DFT results

Q: What does DFT (r2SCAN) give for copper in an interstitial position in WC (P-6m2, #187)?
A: The net Bader charge of copper is -0.20 e, the magnetic moment on the Cu atom is 0.0 μB, the relaxation volume ΔV_rel is 13.2 Å3, the nearest Cu–C separation is 1.84 angstrom and the nearest Cu–W separation is 2.33 angstrom.

Task: estimate the B2GP-PLYP-D3(BJ)//ωB97X-D3(BJ) result for the gas-phase dissociation AlMe(NMe3) → Al(NMe3) + CH3 (remark: not checked against measurements).
Answer: bond dissociation energy (BDE) at 0 K 2.88 eV

Task: estimate the r2SCAN+SOC result for half-Heusler PtMgSb (remark: not checked against measurements).
Answer: product of bulk resistivity and electron mean free path, ρ₀λ, for constant mean free path 12.5 ×10⁻¹⁶ Ω m²

Task: estimate the PBE0-D3(BJ)//ωB97X-D3(BJ) result for the reaction MnCl(CO)5(g) + e⁻ → MnCl(CO)4⁻(g) + CO(g) (remark: not checked against measurements).
Answer: Eth (thermochemical, 0 K) -1.21 eV

Q: What does HSE06 ΔSCF on r2SCAN geometries give for an O atom (neighbours Ga at 1.82 Å (which has 5 O), Ga at 1.88 Å (5 O), Zn at 1.92 Å (4 O); 3.46 Å from the defect) at interstitial H (charge -1; as H on metal; nearest metals In at 1.9 Å, In at 2.3 Å, Ga at 3.2 Å, In at 3.2 Å and In at 3.3 Å) in low-density non-crystalline InGaZnO4 (mass density 5.53 g/cm³) (remark: not checked against measurements; a learned potential made the glass; usually not the lowest form at this charge; without the cell's charged background, about 0.2 eV higher per unit of positive charge)?
A: The ΔBE(O 1s) relative to the O mean in the defect-free film is -0.01 eV.

Task: estimate the RPBE on r2SCAN+rVV10 geometries result for a shorted MIM structure with nickel-terminated NiAl(001) plates and a (001)-oriented P4mm KNbO3 insulator (NbO2-terminated film of 17 cation planes, NiAl electrodes (CsCl structure) coherently strained to the film, sharp interfaces, monodomain) (remark: the same calculation in HSE06 missed its lab check; sensitive to the k-mesh; carriers spilled into the film in r2SCAN+rVV10, so barriers and fields reflect a pinned band edge, not the interface).
Answer: n-type Schottky barrier with polarisation pointing away from the interface -0.08 eV, n-type SBH (polarization into the interface) -0.44 eV, Φp (P pointing away from the interface) 1.72 eV and hole Schottky barrier height with polarization pointing toward the interface 2.08 eV

Q: What does optB88-vdW//rev-vdW-DF2 give for Al(N(CH3)2)3Br* → Al(N(CH3)2)3* + Br* on the Al-terminated γ-TiAl(110) surface (remark: the same calculation in rev-vdW-DF2 missed its lab check)?
A: The barrier height from the adsorbed reactant to the transition state is 0.92 eV.

Q: What does r2SCAN+rVV10 give for a single W adatom on W(110) with a 3:1 W:Pd mixed surface layer (remark: the added element's arrangement is assumed)?
A: The nearest W neighbor distance at the minimum-energy binding site is 2.42 angstrom, the height above the topmost atom of the clean surface at the most stable adsorption site is 1.73 angstrom, the Bader charge in the ground-state adsorption site is -0.09 e and the adatom local spin magnetic moment, magnitude, by Hirshfeld analysis at the energetically most favourable site is 0.00 μB.

Q: What does TASK give for near-interface oxygen vacancy in a-Al2O3/a-In3GaZn2O8 (at a depth of 3.3 Å in amorphous Al2O3 from interface 1, 4-fold coordinated by Al) (remark: one site in one model; one charge is only metastable; not converged with the cell's size; a lower structure may be missing; the same calculation in HSE06 missed its lab check)?
A: The Et − Ev (+2/0), a-In3GaZn2O8 is 3.26 eV.

Task: estimate the hybrid DFT (HSE06) result for silicon-site cobalt in 4H-SiC (P6_3mc, #186) (4H polytype, charge -2, spin 3/2, on the hexagonal site of Si, about C3v symmetry, nucleus: Si with 4 C at 1.82 to 1.91 Å, 3.07 Å from the atom with the most spin, mean of 6 alike) (remark: the isotropic part lacks core polarization).
Answer: eigenvalue of A(²⁹Si) closest to zero -2.27 MHz, middle principal silicon-29 HFC value by magnitude -2.63 MHz and ²⁹Si HF tensor principal value Aii (largest in magnitude) -3.63 MHz

Task: estimate the transition-state theory on r2SCAN+rVV10 result for the reaction N-H* + Si2Cl6 → N-Si(SiCl3)Cl2* + HCl on amorphous Si3N4 with 4.3 NH2 and 4.3 NH per nm² (1.16 nm² cell, gas at 10 Pa) (remark: this method missed its lab check on sticking probabilities; its edge-sharing tetrahedra may be unusually reactive; one patch of a glass that a learned potential made; the adsorbed by-product has given its proton to another atom; the slab has a lower form).
Answer: log10 of the rate constant of the reverse reaction in s⁻¹ at 250 °C 6.3

Task: estimate the rev-vdW-DF2 result for the band of the C-H stretch of CH3 bonded to N (the 4th highest in wavenumber of 5 such; 2 modes per cell) at the reacting site after the step Hf(NMe2)4 → Hf(NMe2)3* + NMe2* on bare Ru(0001) (1.0 nm² cell) (remark: such values missed their lab check in r2SCAN+rVV10; the product may have lower forms).
Answer: intensity-weighted harmonic frequency ΣI_iω_i/ΣI_i 2756 cm⁻¹

Task: estimate the transition-state theory on optB88-vdW//r2SCAN+rVV10 result for the reaction RuCp2 → Ru(C5H5)* + C5H5* (RuCp2 = bis(cyclopentadienyl)ruthenium) on bare Pt(111) (1.07 nm² cell, gas at 10 Pa) (remark: r2SCAN+rVV10 missed its lab check on sticking probabilities; a higher saddle may lie on the way; its electronic state is in doubt).
Answer: log10 of the rate constant of the reverse reaction in s⁻¹ at 250 °C 7.9 and log10 of the reaction probability per impingement at T = 250 °C 0.0

Q: What does rev-vdW-DF2 give for Al/Ir-terminated IrAl(110) with one Al atom 2.2 Å below the surface replaced by F (remark: this method missed its lab check on pure metals; metastable, as the impurity lies over 1 eV lower away from the site)?
A: The reaction energy for substituting F for Al, consuming HF(g) and yielding ½ H2(g) and Al(s) is 5.78 eV and the segregation energy relative to the equivalent site 4.4 Å below the surface (negative if this site is favored) is 0.06 eV.

Q: What does DFT (r2SCAN) give for oxygen-site sulfur in monoclinic ZrO2 (P2_1/c, #14) (O site, CN = 3 (Zr), d_avg = 2.09 Å, M = 1 μB (q = +5), 0 μB (q = +4), metastable at q = +4) (remark: it has rearranged away from the named sites; one charge is never the lowest (negative U); an unsure charge correction; one charge would lose its carrier to a band; from an extrapolated curve; such values missed their lab check)?
A: The reorganization energy in charge state +5, from the optimized geometry of charge state +4 is 0.88 eV and the Huang–Rhys factor for lattice relaxation after the charge-state change +4 → +5, evaluated in charge state +5 is 21.

Q: What does hybrid DFT (HSE06) give for H_O (one H on an O site) in amorphous In-Ga-Zn oxide with In:Ga:Zn = 1:4:1 (mean over 3 sites with 2×Ga + 1×Zn around each) (remark: a learned potential made the glass; not checked against measurements; leaves out levels buried in the valence band; some of its traps are shallow in r2SCAN, and may ionise in a larger cell)?
A: The occupied Kohn–Sham defect level relative to the CBM, q = -1 is -1.35 eV.

Q: What does rev-vdW-DF2 give for a single Re-for-Mo substitution in a freestanding 2H-MoS2 monolayer strained in plane to εxx = εyy = +4% (remark: depends on the cell's size; a lower bound, as the guest's own compounds aren't counted; not checked against measurements)?
A: The neutral defect formation energy under Mo-rich conditions, with μ_Re referenced to hcp Re is 1.62 eV and the neutral defect formation energy under S-rich conditions, with μ_Re referenced to hcp Re is -0.92 eV.

Task: estimate the LAK on r2SCAN geometries result for an O atom (bonded to 2 In and 1 Ga at 1.82 to 2.29 Å) in a-InGaZnO (In:Ga:Zn = 2:2:1) (quenched structure 7, no defects) (remark: such values missed their lab check; a learned potential made the glass).
Answer: C_Q(¹⁷O) -3.66 MHz

Task: estimate the r2SCAN+rVV10//rev-vdW-DF2 result for cyclo[CH(CH2CH3)CH2CH2CH2CH2](ads) on CoAl(110), Al/Co-terminated (remark: the same calculation in rev-vdW-DF2 missed its lab check; the slab's lower magnetic state isn't used).
Answer: adsorption energy ΔE_ads (exothermic negative) -0.85 eV and formation energy (reference species: CH4(g), H2(g)) 4.42 eV

Task: estimate the ωB97M-V//ωB97X-D3(BJ) result for the gas-phase dissociative electron attachment e⁻ + Ni(CO)2(CNMe) → Ni(CO)(CNMe)⁻ + CO (CNMe: methyl isocyanide) (remark: not checked against measurements; the double hybrid and the other functionals disagree).
Answer: Eth (thermochemical, 0 K) 0.95 eV

Task: estimate the r2SCAN+rVV10 result for SiCl4/hydroxylated bixbyite Y2O3(111), bridging OH density 3.1 nm⁻² (0.52 intact molecules per nm²) (remark: at best metastable, as a reacted form is lower in r2SCAN+rVV10).
Answer: net Bader charge of the adsorbate -0.06 e and vacuum level shift ΔE_vac due to adsorption 1.04 eV

Q: What does r2SCAN+rVV10 give for a surface Mo atom (bonded to 10 Mo, and to N and C of the adsorbate; 0.1 Å above the adsorbate-free surface's top heavy atom) beside the adsorbed product of the step NMe2* → MeN=CH2* + H* (earlier: NMe2 is adsorbed alone) on bare Mo(110) slab (adsorbed at a surface density of 0.89 × 10¹⁴ per cm²) (remark: the product may have lower forms)?
A: The minimum Mo–Mo bond length is 2.66 angstrom, the longest Mo–Mo bond length is 3.20 angstrom, the Mo(surface)-N(adsorbate) bond distance is 2.10 angstrom and the Mo(surface)-C(adsorbate) bond distance is 2.47 angstrom.

Task: estimate the HSE06 on r2SCAN+rVV10 geometries result for polar orthorhombic (Pca21) Hf0.5Zr0.5O2 with Lu on 6.25% of the cation sites and Ta on 6.25% of the cation sites (fully relaxed, one Hf14Zr14Lu2Ta2O64 SQS, uniform shift-across (SA) switching path through Pbcm, O passing through the cation planes).
Answer: calculated band gap (at the transition state) 5.24 eV

Task: estimate the B3LYP-D4/C-PCM result for the second intermediate in the aqueous oxidation of the Ge-Si bond of Ge(OSiH3)3-SiH3 (a cluster model of SiGe under its native oxide) by H2O2 (3 further explicit waters, etchant at 1 mol/L, multistep oxidation; at this point: with the bond broken and nothing in its place).
Answer: Ge-Si bond distance (bond to the leaving group) 4.338 angstrom